Calculated properties

monoclinic CoPdSi2(0 0 1) [P21, #4], 4.7 Å slab by MACE-MPA-0 (machine-learned potential) => specific surface energy 1.08 J m-2
orthorhombic lead zirconate titanate 50/50(0 1 0) [Amm2, #38], 4.0 Å slab by LDA (remark: doubtful: it includes the strain energy of another functional's geometry) => specific surface energy 1.31 J m-2
corundum-type lutetium sesquisulfide(0001), 12.0 Å slab by AM05 (remark: doubtful: it includes the strain energy of another functional's geometry) => specific surface energy 0.20 J m-2
Ga5P2As2Sb [Cm], (010) surface, 8.0 Å film by LDA (remark: doubtful: it includes the strain energy of another functional's geometry) => specific surface energy 0.78 J m-2
rhombohedral InAl4P5(11-20) [R3m, #160], 5.9 Å slab by PBE+D3(BJ) (remark: doubtful: it includes the strain energy of another functional's geometry) => specific surface energy 1.12 J m-2
trigonal Nb2Mn(0001) [P-3m1, #164], 8.5 Å slab by SevenNet-0 (machine-learned potential) => specific surface energy 2.20 J m-2
HfZr2TiN2 [Amm2], (010) surface, 11.5 Å film by vdW-DF-C09 (remark: doubtful: it includes the strain energy of another functional's geometry) => specific surface energy 2.75 J m-2
cubic Mn3Al(1 1 0) [Fm-3m, #225], 4.0 Å slab by SevenNet-l3i5 (machine-learned potential) (remark: not the ground state) => specific surface energy 1.74 J m-2